compound & space group & case & functional & remark & result \\
\hline
SrAu$_{2}$Cu(10$\bar{1}$0) slab & #166 & film thickness 6.4 Å & r2SCAN & doubtful & electronic DOS in a window of about ±0.2 eV centered on the Fermi energy 0.359 states/eV per atom \\
CoPtNi6 & P4/mmm & neutral Pt-on-Ni antisite (next to 4 Co and 8 Ni), 32-atom cell, from the pure elements & SOGGA & doubtful: it includes the strain energy of another functional's geometry & E$_{form}$ -0.3 eV \\